Within r²SCAN, off-center substitutional F at the Co site in CoSi2 (Fm-3m) (remark: not checked against measurements) is found to have a relative formation energy of F (most stable site = 0) under extreme Co-rich conditions, at which a native defect forms at no energy cost of 0.21 eV.